Calculated properties

When a (100) surface slab of RhCo (approximately 8 Å in thickness, {0001}-oriented in the parent hexagonal frame, nickel in place of the outermost cobalt) is calculated with DFT-PBE, the net magnetic moment μ is 0.98 μB per atom.
We ran DFT (LDA) on orthorhombic SnSi₂O₆ in C222 and found that its formation energy per atom is -2.58 eV/atom.
We ran MACE-MPA-0 (machine-learned potential) on the (112̄0) surface of trigonal GaAlAsSb in P3m1 (slab thickness = 8.3 Å) and found that its surface energy σ is 0.43 J m⁻².
We ran DFT-PBEsol on the (100) surface of o-yttrium manganite (slab thickness = 8.4 Å) and found that its surface energy σ is 1.11 J m⁻².